{"compound": "amorphous InGaZnO4 quenched at 3 K/ps", "system": "In atom (neighbours O at 2.09, 2.13, 2.24, 2.26, 2.27 and 2.29 Å; nearest metal Ga at 3.07 Å; 4.62 Å from the defect) at an O vacancy (charge +1; the missing O was bonded to 3 In; nearest metals In at 1.8 Å, In at 2.3 Å, In at 2.4 Å, Ga at 2.9 Å and Ga at 3.5 Å)", "method": "HSE06 on r2SCAN geometries", "remark": "not checked against measurements; a learned potential made the glass; it may ionize in a larger cell; this method's Ga and In couplings were 30 to 70% too small in two measured radicals; the isotropic part lacks core polarization; this form is never the stable one in HSE06", "isotropic ¹¹⁵In hyperfine coupling [MHz]": 130, "principal ¹¹⁵In hyperfine value (smallest in size) [MHz]": 128, "principal ¹¹⁵In hyperfine value (middle in size) [MHz]": 128, "principal ¹¹⁵In hyperfine value (largest in size) [MHz]": 133}